[r2SCAN+rVV10] defect-free freestanding 1H-WSe2 monolayer with one S atom on it (remark: not checked against measurements): further energy gain over its best ordinary site (at a site where it displaces an atom of the sheet, at coarser settings) = 0.69 eV